Calculated properties

Q: What does r²SCAN+rVV10 give for Fm-3m KCl(110) on I-42d MgGeAs2(100), fit 3?
A: The work of separation is 0.507 J/m², the shortest distance across is 2.42 Å and the interface dipole is -1.11 eV.

Task: estimate the r²SCAN+rVV10 result for a film of monoclinic zinc tungstate (010) on indium monoselenide (0001) [P63/mmc].
Answer: work of separation 0.300 J/m², shortest distance across 3.16 Å and interface dipole 0.0214 eV

Task: estimate the r²SCAN+rVV10 result for a film of cubic titanium carbide (100) on cubic LaPt2(110).
Answer: work of separation 2.61 J/m², shortest distance across 2.04 Å and contact potential 1.28 eV

Q: What does r²SCAN+rVV10 give for R-3m GaGeTe(0001) on I4/mmm Ba2ZrO4(001)?
A: The work of separation is 0.287 J/m², the shortest distance across is 3.38 Å and the interface dipole is 0.517 eV.

Q: What does r²SCAN+rVV10 give for a film of 4H-CdBr2(0001) [4H polytype] on cubic hafnium oxide (111)?
A: The work of separation is 0.242 J/m², the shortest distance across is 3.25 Å and the interface dipole is -0.141 eV.

Task: estimate the r²SCAN+rVV10 result for a film of orthorhombic LiC(011) on cubic manganese selenide (100).
Answer: work of separation 0.588 J/m², shortest distance across 2.28 Å and interface dipole -2.03 eV

Q: What does r²SCAN+rVV10 give for a film of fcc aluminum(111) on rhombohedral barium hexafluorogermanate (11-20) (remark: this method failed a lab check: work of separation)?
A: The work of separation is 0.285 J/m².

Task: estimate the r²SCAN+rVV10 result for a film of D03 triiron aluminide (110) on fcc gold(110).
Answer: work of separation 3.35 J/m², shortest distance across 2.62 Å and contact potential -0.245 eV

Q: What does r²SCAN+rVV10 give for a film of cubic calcium oxide (100) on rhombohedral barium hexafluorogermanate (11-20)?
A: The work of separation is 0.511 J/m², the shortest distance across is 2.36 Å and the interface dipole is -0.851 eV.

Q: What does r²SCAN+rVV10 give for a film of orthorhombic lead zirconate (100) on tetragonal HgCdTe2(100) [zincblende (110)]?
A: The work of separation is 0.343 J/m², the shortest distance across is 2.22 Å and the interface dipole is -0.539 eV.

Q: What does r²SCAN+rVV10 give for a film of cubic TiPtSn(110) on orthorhombic indium oxyfluoride (101)?
A: The work of separation is 2.01 J/m², the shortest distance across is 1.81 Å and the interface dipole is -0.361 eV.

Q: What does r²SCAN+rVV10 give for a film of rhombohedral magnesium cyanamide (11-20) on β-Mg2V2O7(001)?
A: The work of separation is 0.936 J/m², the shortest distance across is 2.03 Å and the interface dipole is 0.545 eV.

Task: estimate the r²SCAN+rVV10 result for a film of cubic TbNiSb(110) on cubic silver chloride (110), coincidence cell 2.
Answer: work of separation 1.83 J/m², shortest distance across 2.29 Å and interface dipole -2.02 eV

Q: What does r²SCAN+rVV10 give for a film of fergusonite gadolinium niobate (010) on fergusonite neodymium niobate (010)?
A: The work of separation is 2.05 J/m², the shortest distance across is 2.39 Å and the interface dipole is 0.0961 eV.

Q: What does r²SCAN+rVV10 give for a film of rhombohedral boron subarsenide (10-11) on cubic copper tantalum sulfide (110)?
A: The work of separation is 1.68 J/m², the shortest distance across is 1.93 Å and the interface dipole is 1.56 eV.

Task: estimate the r²SCAN+rVV10 result for a film of fluorite-type nickel disilicide (111) on hexagonal hafnium(10-10), coincidence cell 4.
Answer: work of separation 3.66 J/m², shortest distance across 2.59 Å and contact potential 0.557 eV